At the r2SCAN+rVV10 level, CsAg2VSeS3 [Pna21] shows a mean atomic volume of 26.9 Å³ per atom.
At the r²SCAN level, Sc$_7$Pd$_{39}$AlSn$_8$Si [No. 44] shows a mean atomic volume of 17.0 Å³ per atom.
At the r²SCAN level, KC$_2$Sb [No. 11] shows a mean atomic volume of 25.5 Å³ per atom.
At the r²SCAN level, V$_5$Al$_{17}$ [No. 139] shows a mean atomic volume of 14.9 Å³ per atom.
According to r²SCAN, Ni6CdSnN2 [Fm-3m] has a mean atomic volume of 11.3 Å³ per atom.
At the r²SCAN level, AlTiNbO$_6$ [No. 79] shows a mean atomic volume of 12.8 Å³ per atom.
At the r2SCAN+rVV10 level, Sr$_4$CuSbTe$_3$ [No. 194] shows a mean atomic volume of 33.0 Å³ per atom.
According to r²SCAN, ErMo$_{15}$C$_8$ [No. 8] has a mean atomic volume of 12.7 Å³ per atom.
At the optB86b-vdW level, BiO(NO$_3$) [No. 14] shows a mean atomic volume of 13.7 Å³ per atom.
According to r²SCAN, ZnAlBO$_4$ [No. 62] has a mean atomic volume of 8.8 Å³ per atom.
According to r²SCAN, TiNi$_{14}$Si [No. 123] has a mean atomic volume of 10.7 Å³ per atom.
At the r²SCAN level, Nb13Co11Ge12 [Pm] shows a mean atomic volume of 14.3 Å³ per atom.
At the r2SCAN+rVV10 level, Sr$_2$YS$_3$ [No. 12] shows a mean atomic volume of 24.6 Å³ per atom.
According to rev-vdW-DF2, SrH$_2$S$_4$ [No. 14] has a mean atomic volume of 19.4 Å³ per atom.
At the vdW-DF-cx level, Cs$_3$TaP$_8$ [No. 140] shows a mean atomic volume of 32.1 Å³ per atom.
According to r²SCAN, K$_5$Pb$_3$AuI$_{12}$ [No. 6] has a mean atomic volume of 48.2 Å³ per atom.